Simulation summary

low-density non-crystalline InGaZnO4 (mass density 5.53 g/cm³), O atom (bonded to 1 In and 2 Ga at 1.83 to 2.20 Å), defect-free, melt-quenched sample 5; r2SCAN with semicore states (remark: such values missed their lab check; a learned potential made the glass); ¹⁷O quadrupole coupling constant (C_Q) 5.87 MHz
Ga2O3 in the amorphous phase, O atom (bonded to 3 Ga; 2.83 Å from the defect) at an O vacancy holding one H (charge -1; as H on metal; the missing O was bonded to 3 Ga; nearest metals Ga at 1.3 Å, Ga at 1.6 Å, Ga at 2.6 Å, Ga at 3.5 Å and Ga at 3.5 Å); HSE06 on r2SCAN geometries (remark: such values missed their lab check; a learned potential made the glass; metals trap two of the electrons, and in HSE06 such forms are almost never as stable as charge +1); ¹⁷O quadrupole coupling constant (C_Q) 5.55 MHz
amorphous In-Ga oxide (In:Ga = 1:1), O atom (bonded to 2 In and 1 Ga; 3.18 Å from the defect) at interstitial H (charge -1; as a hydroxyl; nearest metals In at 2.4 Å, Ga at 2.5 Å, In at 2.5 Å, In at 2.7 Å and Ga at 3.0 Å); HSE06 on r2SCAN geometries (remark: such values missed their lab check; a learned potential made the glass; metals trap two of the electrons, and in HSE06 such forms are almost never as stable as charge +1; includes a lasting rearrangement of the glass); ¹⁷O quadrupole coupling constant (C_Q) 5.25 MHz
amorphous multicomponent oxide with In, Ga and Zn cations in a mole ratio of 1:1:2, O atom (bonded to 4 Zn at 1.96 to 2.09 Å), defect-free, melt-quenched sample 3; r²SCAN (remark: such values missed their lab check; a learned potential made the glass); ¹⁷O quadrupole coupling constant (C_Q) 4.58 MHz; quadrupolar asymmetry 0.39